## Ag2ZnGaS4 [No. 82]
DFT-r2SCAN results
plasma frequency: 2.07 eV
rms Fermi velocity: 2.17 ×10⁵ m/s
resistivity times mean free path: 27.6 ×10⁻¹⁶ Ω m²
lowest plasma frequency: 1.93 eV
highest plasma frequency: 2.14 eV
resistivity times mean free path along best axis: 24.8 ×10⁻¹⁶ Ω m²

## C20H20N2O8Zn [No. 2]
r2SCAN+rVV10 shifted to the HSE06 gap results
refractive index at 589 nm (at 31° from b): 1.66
refractive index at 589 nm (at 11° from a): 1.87
refractive index at 589 nm (at 43° from c): 1.98

## Nb6TeSe2 [No. 12]
r2SCAN+rVV10 results
nearest neighbours (Nb–Se): 2.65 Å
nearest neighbours (Nb–Nb): 2.82 Å
nearest neighbours (Nb–Te): 2.83 Å

## LiCa2LaSe4 [No. 10]
r2SCAN+rVV10 results
electron mass (along [101]): 0.33 m_e
electron mass (along b): 0.34 m_e
electron mass (along [10−1]): 3.8 m_e